Computed values

Task: estimate the HSE result for SnTl2F2Br2Cl2 (C2/m) (remark: doubtful: it includes the strain energy of another functional's geometry).
Answer: E_mix (ref. Tl2SnF2Cl4 and Tl2SnF2Br4, both C2/m) -0.947 meV atom⁻¹